| crystal | case | functional | remark | bond dissociation energy at 0 K [eV] |
|---|---|---|---|---|
| WF4 + F channel of gas-phase WF5 dissociation | - | ωB97M-V//ωB97X-D3(BJ) | not checked against measurements | 4.59 |
| TiF3 + H channel of gas-phase TiHF3 dissociation | - | r²SCAN-D4//ωB97X-D3(BJ) | not checked against measurements | 2.52 |
| gas-phase dissociation nBuNH2 → NH2CH2CH2 + C2H5 | parent molecule: butylamine | PBE0-D3(BJ)//ωB97X-D3(BJ) | not checked against measurements | 3.59 |
| gas-phase dissociation MoCl4(OtBu) → MoCl4 + OtBu | - | ωB97M-V//ωB97X-D3(BJ) | not checked against measurements | 2.41 |
| gas-phase dissociation ZrMe2 → ZrMe + CH3 | - | PBE0-D3(BJ)//ωB97X-D3(BJ) | not checked against measurements; a ground state's spin is unsure | 3.07 |
| gas-phase dissociation Rh(allyl)(CO) → Rh(CO) + allyl | - | CCSD(T)//ωB97X-D3(BJ) | not checked against measurements | 3.06 |
| gas-phase dissociation Sb2 → Sb + Sb | parent molecule: diantimony | PBE0-D3(BJ)//ωB97X-D3(BJ) | not checked against measurements | 2.75 |
| the gas-phase dissociation Sb(SH) → Sb + SH | - | PBE0-D3(BJ)//ωB97X-D3(BJ) | not checked against measurements | 2.45 |
| MoOBr + Cl channel of gas-phase MoOClBr dissociation | - | CCSD(T)//ωB97X-D3(BJ) | not checked against measurements; some of this molecule's thresholds have a large triples correction | 4.36 |
| MoCl2 + F channel of gas-phase MoFCl2 dissociation | - | PBE0-D3(BJ)//ωB97X-D3(BJ) | not checked against measurements | 5.11 |
| gas-phase dissociation GaCl3(thf) → GaCl2(thf) + Cl | thf: tetrahydrofuran | r²SCAN-D4//ωB97X-D3(BJ) | not checked against measurements | 4.44 |
| gas-phase dissociation SiMe(NHMe) → Si(NHMe) + CH3 | - | CCSD(T)//ωB97X-D3(BJ) | not checked against measurements | 3.10 |